DFT results

Within SCAN+rVV10, a neutral Ti-on-Al antisite (Ti(Al)) (site 2 of 2) in Al4TiGeO10 in #38 (48-atom cell, from the pure elements) (remark: doubtful: it includes the strain energy of another functional's geometry) is found to have a defect formation energy of 0.9 eV.
The (010) surface of AgSn2Bi in P21/m (13.0 Å film) was studied in PBEsol, where its surface energy equals 0.6 J/m2.
An Ag atom occupying a Sc lattice site (Ag(Sc)) (15-fold site) in Sc5Ge3 in #193 (1 in 20) was studied in r2SCAN, where its lattice constant a equals 7.902 Å, its lattice constant c equals 5.945 Å, its mean distance from the doped site to its 15 nearest neighbours equals 3.272 Å and its change in volume per atom equals -0.248 %.
A (10-10) slab of CaPt2 in #194 (9.3 Å film) was studied in r2SCAN+SOC, where its computed band gap equals 0.0 eV.
A (311) slab of Cu3Au-type TiPt3 (7.1 Å film) was studied in HSE06, where its density of states within about 0.2 eV of the Fermi level equals 0.485 states/eV per atom.
Within HSE06, a (001) surface slab of CrPd4 (about 8 Å thick, with Ta for the outermost Cr) is found to have a work function of 4.6 eV.
A (10-10) slab of Nb2Co3Sn in #194 (8.6 Å film) was studied in r2SCAN+rVV10, where its work function equals 4.3 eV.
Within LDA, a (100) slab of TaRh2Al in #139 (6.1 Å film) is found to have a density of states within about 0.2 eV of the Fermi level of 0.883 states/eV per atom.
A (010) slab of ordered Cd0.25Zn0.75S0.75Se0.25 in #8 (7.8 Å film) was studied in PBEsol, where its surface energy equals 0.4 J/m2.
A vanadium atom occupying a Ru lattice site in FeSi-type ruthenium monosilicide in #198 (1 in 16) was studied in PBEsol (remark: doubtful), where its substitution energy equals 0.5 eV.
Within PBEsol, Pd5Au in C2/m is found to have an elastic Debye temperature of 265.0 K.
A (110) slab of Zr3Fe2Cu in #123 (4.4 Å film) was studied in LDA (remark: doubtful: it includes the strain energy of another functional's geometry), where its surface energy equals 1.8 J/m2.
A (010) slab of PtPd5 in #12 (4.1 Å film) was studied in r2SCAN, where its mean distance to the nearest neighbour equals 2.669 Å, its distance between the film's outermost nuclei equals 2.638 Å and its shortest distance between two atoms equals 2.637 Å.
Cu6Zn6In in #12 was studied in rev-vdW-DF2, where its density of states within about 0.4 eV of the Fermi level equals 0.222 states/eV per atom.
A neutral interstitial N atom (N(i)) in Mo2NiAl9 in #1 (36-atom cell, from the pure elements) was studied in SevenNet-l3i5 (machine-learned potential), where its defect formation energy equals 0.2 eV.
O substituting for N (next to 4 Ti and 2 Zr) in ZrTi3N4 in I4/mmm (1 in 16) was studied in MS1, where its density of states within about 0.4 eV of the Fermi level equals 0.424 states/eV per atom.
Within r2SCAN, the (001) surface of CrB4 in Pnnm (8.5 Å film) is found to have a mean distance to the nearest neighbour of 1.764 Å, a distance between the film's outermost nuclei of 6.890 Å and a shortest distance between two atoms of 1.654 Å.
Lu3TlC in #221 was studied in r2SCAN, where its density of states within about 0.4 eV of the Fermi level equals 0.153 states/eV per atom.
Within r2SCAN+SOC, a Nb atom occupying a Hf lattice site (Nb(Hf)) (site 4 of 4) in ordered Hf0.875Ti0.125C in #12 (1 in 14) (remark: doubtful: it includes the strain energy of another functional's geometry) is found to have a substitution energy of 0.6 eV.
InGa2S2Se in #8 was studied in rev-vdW-DF2, where its energy of formation equals -0.6 eV/atom.
Within PBEsol, a (100) slab of SrPdAgAs2 in #129 (6.6 Å film) is found to have a surface energy of 0.9 J/m2.
The (101) surface of La3Cu2 in I4/mmm (10.7 Å film) was studied in TASK, where its computed band gap equals 0.0 eV.
Within LDA, the (10-11) surface of Sr4Te3 in R-3m (11.9 Å film) is found to have a computed band gap of 0.0 eV.
A (100) slab of Fe2ZrSi2 in #139 (3.8 Å film) was studied in r2SCAN (remark: doubtful: it includes the strain energy of another functional's geometry), where its surface energy equals 2.2 J/m2.